DFT results

Within r²SCAN, an In atom (neighbours O at 2.05, 2.14, 2.17, 2.22 and 2.27 Å; nearest metal In at 3.22 Å; 4.26 Å from the defect) at an O vacancy (charge +1; the missing O was bonded to 3 In and 1 Ga; nearest metals In at 1.5 Å, In at 2.1 Å, In at 2.4 Å, Ga at 2.8 Å and In at 3.6 Å) in amorphous InGaZnO4 (cooled at 270 K/ps) (remark: a learned potential made the glass; this form is never the stable one in HSE06) is found to have a net s spin on the atom (in its PAW sphere) of 0.006 electrons, a net p spin on the atom (in its PAW sphere) of 0.003 electrons and a net d spin on the atom (in its PAW sphere) of 0.001 electrons.
In-Ta co-doped m-Hf₀.₅Zr₀.₅O₂ (P21/c), 6.25 cat% In and 6.25 cat% Ta (fully relaxed Hf₁₄Zr₁₄In₂Ta₂O₆₄ supercell, one special quasi-random structure) was studied in r2SCAN+rVV10, where its effective coordination number of Ta equals 6.6, its mean bond length of Ta equals 2.045 Å, its effective coordination number of O equals 3.4 and its mean bond length of O equals 2.129 Å.
Within scalar-relativistic r2SCAN, an isolated pair of neutral Ar and Pb atoms (lowest electronic state found) is found to have a highest occupied orbital energy (1.3 Å apart) of -3.74 eV, a highest occupied orbital energy (1.4 Å apart) of -3.69 eV, a highest occupied orbital energy (1.5 Å apart) of -3.64 eV, a highest occupied orbital energy (1.6 Å apart) of -3.61 eV, a highest occupied orbital energy (1.8 Å apart) of -3.61 eV and a highest occupied orbital energy (2 Å apart) of -3.67 eV.
Within r²SCAN, an O atom (bonded to 3 Ga; 3.15 Å from the defect) at interstitial H (charge -1; as a hydroxyl; nearest metals Ga at 2.5 Å, Ga at 2.5 Å, Ga at 2.8 Å, Ga at 3.0 Å and Ga at 3.0 Å) in am-Ga₂O₃ (remark: such values missed their lab check; a learned potential made the glass; metals trap two of the electrons, and in HSE06 such forms are almost never as stable as charge +1; includes a lasting rearrangement of the glass) is found to have a quadrupole coupling C_Q of ¹⁷O of 5.56 MHz and a field-gradient asymmetry η of 0.35.
Within DD-r2SCAN, rhodium replacing hafnium in HfZrO₄ [Pc] (ordered alloy, ground-state structure in each charge state) (remark: not checked against measurements) is found to have a relaxation volume (charge +1, Fermi level at the valence band top) of 0.6 Å³ and a relaxation volume (charge +1, Fermi level at the conduction band bottom) of 2.7 Å³.
Within r²SCAN, the F-N pair (F off-centre on a vacant Al site and interstitial N) in Al [Fm3̄m] (periodic simulation cell of 108 sites) is found to have a F-N distance (in the most stable configuration found) of 2.69 Å.
substitutional N on the O site in amorphous Ga-Zn-O (Ga:Zn = 1:5) (at an O site with original Zn–O bond lengths of 1.82, 2.05, 2.12 and 2.18 Å) was studied in HSE06 (relaxed in HSE06) (remark: a learned potential made the glass; not checked against measurements, and a related check on crystals missed; one site in one model), where its effective correlation energy U equals 0.57 eV.
a neutral Cd atom interacting with a neutral La atom in vacuum (lowest-energy electronic solution found, head-on encounter, energy as E_CM) was studied in scalar-relativistic PBE0 (remark: not checked against measurements), where its distance of closest approach (at 1000 eV) equals 0.731 Å and its distance of closest approach (at 3000 eV) equals 0.529 Å.
Within RPBE on rescaled r2SCAN geometries, interstitial H in Pd [Fm-3m] (under 1 bar of H2, if no compound forms) (remark: run without spin, though r2SCAN would give the crystal moments; beyond the dilute limit, so only a formal value) is found to have a log10 of the solubility in H atoms per host atom (100 °C) of -1.9.
Within r2SCAN+rVV10, polar orthorhombic (Pca21) Hf0.5Zr0.5O2 with Ti on 18.8% of the cation sites (stress-free, one quasi-random Hf13Zr13Ti6O64 cell, lowest unconstrained path found for polarization reversal in 32 formula units) (remark: not checked against measurements) is found to have a switching barrier of 25.8 meV per formula unit.
Silicon replacing aluminum in AlN (charge 0, spin 1/2, about Cs symmetry, nucleus: Al with 4 N at 1.87 to 1.90 Å, 3.13 Å from the atom with the most spin, mean of 2 alike) was studied in HSE06 (remark: this charge is never the stable one; the isotropic part lacks core polarization), where its principal ²⁷Al hyperfine value (smallest in size) equals 24.5 MHz, its principal ²⁷Al hyperfine value (middle in size) equals 24.9 MHz and its principal ²⁷Al hyperfine value (largest in size) equals 29.3 MHz.
a neutral S atom interacting with a neutral Tc atom in vacuum (state: lowest found, energy reference: free atoms) was studied in scalar-relativistic LDA (remark: not checked against measurements), where its interaction energy (2 Å apart) equals -5.711 eV.
Within HSE06+D3(BJ)//r2SCAN+rVV10, a single Ag_ad on bare, dimerized Si(100) (buckled, p(2×2)) (adsorption only, no surface reaction) (remark: the same calculation in r2SCAN+rVV10 missed its lab check; may include a change of the surface itself; the program warned about an electronic state) is found to have a binding energy against the free atom (positive if bound) of 2.55 eV.
rutile TiO₂ with 2 Ti replaced by Lu and 1 oxygen vacancy in a supercell of 8 formula units (lowest-energy ordering found, stress-free Imm2 structure, ideal rutile setting with a ≤ b) was studied in LDA (remark: not checked against measurements), where its lattice constant a equals 4.654 Å, its lattice constant b equals 4.654 Å, its lattice constant c equals 3.075 Å, its volume per formula unit equals 33.18 Å³ and its largest deviation of a cell angle from 90° equals 4.6 degrees.
Cu on Ga's site in wurtzite GaN [P63mc] (charge 0, spin 1, about Cs symmetry, nucleus: Ga with 4 N at 1.94 to 1.96 Å, 3.23 Å from the atom with the most spin) was studied in PBEsol on HSE06 geometries, where its net spin on the atom (in its Voronoi cell) equals 0.005 electrons.
anatase TiO2 with 1 Sn for Ti in 8 formula units ((101) film at -2% biaxial strain, space group Cm) was studied in r2SCAN+rVV10 (remark: not checked against measurements), where its mean bond length of Ti equals 1.937 Å, its shortest bond of Ti equals 1.874 Å, its effective coordination number of Ti equals 5.9, its largest displacement of Ti from its ideal site equals 0.11 Å, its mean bond length of Sn equals 2.021 Å and its shortest bond of Sn equals 1.984 Å.
Within B3LYP-D4/C-PCM, the first transition state in the aqueous cleavage of the Ga-P bond of Ga(OH)2(H2O)-PH2 (a cluster model of GaP) by HBr (3 further explicit waters, etchant at 1 mol/L, its parts already together, a path on which the metal first binds the new group; at this point: Ga-Br forms) is found to have a Ga-P distance (bond to the leaving group) of 2.317 Å, a magnitude of the imaginary frequency of 35 cm-1, a Ga-Br distance (forming bond) of 3.286 Å and an angle between the forming bond and the bond to the leaving group of 82 degrees.
Within ωB97M-V without VV10//ωB97X-D3(BJ), gaseous TiCpMe2 (name: (cyclopentadienyl)dimethyltitanium) is found to have a dipole moment of 1.19 D.
the reaction Ru(Me-amd)2(CO)* → Ru(Me-amd)2* + CO* on Ru(10-15) (Me-amd: N,N'-dimethylacetamidinate) was studied in r2SCAN+rVV10//rev-vdW-DF2 (remark: this method puts whole depositions too far uphill), where its reaction energy (each species adsorbed separately) equals -0.45 eV.
Within ωB97X-D3(BJ), gaseous SiHCl2OCH3 is found to have a dipole moment of 1.41 D.
Within HSE06 on r2SCAN geometries, an O atom (bonded to 2 Ga and 1 Zn; to 1 In, 2 Ga and 1 Zn without the defect; 2.79 Å from the defect) at interstitial H (charge -1; as a hydroxyl; nearest metals In at 2.5 Å, Zn at 2.5 Å, In at 2.9 Å, Zn at 3.0 Å and In at 3.2 Å) in non-crystalline In–Ga–Zn oxide with [In]:[Ga]:[Zn] = 2:2:1 (remark: such values missed their lab check; a learned potential made the glass; metals trap two of the electrons, and in HSE06 such forms are almost never as stable as charge +1; includes a lasting rearrangement of the glass) is found to have a quadrupole coupling C_Q of ¹⁷O of 3.92 MHz.
Within r2SCAN+rVV10, an interstitial hydrogen atom in CdI2-type HfS₂ is found to have a Bader charge of the H atom (defect charge +1) of 0.13 e and a Bader charge of the H atom (defect charge -1) of -0.48 e.
Within PBE0-D3(BJ)//ωB97X-D3(BJ), cleavage of the GaH–Br bond in gas-phase GaHBr (remark: not checked against measurements) is found to have a bond dissociation energy at 0 K of 2.48 eV.
Chromium replacing tungsten in 2H-WSe₂ was studied in DD-RSH-CAM (remark: a charge may not be stable; this method missed its lab check), where its lowest stable charge equals -2 e.